Computed values

ZrSr2O4 (Pbam), Sr-site La (La_Sr) by r²SCAN with HSE06 band edges (remark: further charges may be stable) -> number of unpaired electrons in the +1 charge state 0.00, number of unpaired electrons in the 0 charge state 1